Calculated properties

1. AlNbO₄ in I4̄m2, #119: RPA@r2SCAN formation energy -2.95 eV per atom
2. CuCoS₂ in P2₁/m, #11: PET-OMat-S+D3(BJ) (machine-learned potential) formation energy -0.38 eV per atom
3. TlGaF6 in R-3: TM formation energy -2.30 eV per atom
4. Pb4CdS3Se2 in I4mm: HSE formation energy -0.57 eV per atom
5. Rb₂InBiCl₆ in R3, #146: SevenNet-l3i5 (machine-learned potential) formation energy -1.42 eV per atom
6. ordered Ba₀.₅Sr₀.₅Y₂O₄ in F4̄3m, #216: r²SCAN formation energy -3.59 eV per atom
7. Zr₂VC in P6̄m2, #187: DFT-LDA (remark: doubtful: it includes the strain energy of another functional's geometry) formation energy -0.26 eV per atom
8. Cu₃SbTe₄ in I4̄2m, #121: r2SCAN+D3(BJ) formation energy -0.05 eV per atom
9. ordered Mo₀.₇₅W₀.₂₅ in Pm3̄n, #223: PET-OMat-S (machine-learned potential) formation energy 0.08 eV per atom
10. LaInSi₂ in P3̄m1, #164: DFT-LDA formation energy -0.43 eV per atom
11. Rb2ZnGeS4 in I-42m: PET-OMAD-S (machine-learned potential) formation energy -0.89 eV per atom
12. VTi3C2Si2 in Pmm2: r²SCAN formation energy -0.35 eV per atom
13. Cs4TlF5 in I4: PET-MAD-S 1.6 (machine-learned potential) formation energy -2.68 eV per atom
14. Zr4Ta4Al3Ga in Amm2: GGA-PBEsol formation energy -0.30 eV per atom
15. Cs₂CaMg₂S₄ in C2/m, #12: r²SCAN formation energy -1.78 eV per atom
16. BeAlSiP3 in Cc: HSE (remark: doubtful: it includes the strain energy of another functional's geometry) formation energy -0.52 eV per atom
17. Ti3Os in Immm: SCAN+rVV10 formation energy -0.53 eV per atom
18. Pt3Au2Cu in P-3m1: MACE-MPA-0 (machine-learned potential) formation energy -0.03 eV per atom
19. Sc₂HfS₄ in Cmmm, #65: GGA-PBEsol formation energy -1.92 eV per atom
20. Ta2BeNb3 in R-3m: GGA-PBEsol formation energy 0.16 eV per atom
21. Li2BaCaSbAs in C2/m: GGA-PBEsol (remark: doubtful: it relaxed to a cell whose proportions differ from the given one's by over 8%) formation energy -1.00 eV per atom
22. CsCdSb in P63/mmc: PET-OMAD-S+D3(BJ) (machine-learned potential) formation energy -0.36 eV per atom
23. In₃PSb₂ in I4̄m2, #119: HSE formation energy -0.22 eV per atom
24. TiCuAl in Imma, #74: DFT-LDA (remark: doubtful: it includes the strain energy of another functional's geometry) formation energy -0.30 eV per atom
25. GaIn3As4 in P2/m: DFT-LDA (remark: doubtful: it includes the strain energy of another functional's geometry) formation energy -0.02 eV per atom
26. ordered AlP₀.₂₅As₀.₂₅Sb₀.₅ in Amm2, #38: DFT-LDA formation energy -0.28 eV per atom
27. YCuRh₂C in P4/mmm, #123: MS1 formation energy -0.18 eV per atom
28. NbCu in P6₃/mmc, #194: r²SCAN formation energy 0.56 eV per atom
29. Cu₃BiS₄ in I4̄2m, #121: GGA-PBEsol formation energy -0.25 eV per atom
30. ordered Hf₀.₅Ti₁.₅C in Pm, #6: GGA-PBEsol formation energy -0.69 eV per atom
31. LuGeNO₂ in Imma, #74: DFT-LDA (remark: doubtful: it includes the strain energy of another functional's geometry) formation energy -2.08 eV per atom
32. SrCu₂O₃ in Cmmm, #65: r²SCAN formation energy -1.51 eV per atom